Simulation summary

r2SCAN+rVV10 gives Li4Zn5Si3 [Pmm2, no. 25] a formation energy of -0.1 eV/atom.